Computed values

Crystal	Space group	Method	Result
Fe2Ni3Ag	P4/mmm	DFT (LDA)	density of states within about 0.2 eV of the Fermi energy 0.797 states/eV per atom; DOS spin polarization near E_F -51.62 %; maximum spin magnetic moment on a single atom 2.504 μ_B
Rh3Sn	Pm-3m	DFT (r2SCAN)	density of states within about 0.2 eV of the Fermi energy 0.926 states/eV per atom; avg. Fermi velocity v_F 3.530 10⁵ m/s; direction-averaged Drude plasma frequency 4.979 eV; ρ_0λ averaged over transport directions 8.732 10⁻¹⁶ Ω m²; relative energy vs. the P63/mmc polymorph 21.59 meV atom⁻¹
In3BN2P2	Pm	hybrid DFT (HSE06)	density of states within about 0.2 eV of the Fermi energy 0.035 states/eV per atom
Zr2ZnC	R-3m	HSEsol	density of states within about 0.2 eV of the Fermi energy 0.283 states/eV per atom; avg. Fermi velocity v_F 5.772 10⁵ m/s